DFT results

La₃YO₆ (R3̄), wavelength: 850, thickness: 1000, diameter: 20, bias: 1, gap: HSE06, bands: hse06; a photodiode's simulation (drift-diffusion, with HSE06's gap and carriers and r2SCAN's spectrum); quantum efficiency at 850 nm 0.00 %; bandwidth-efficiency product 0.00 GHz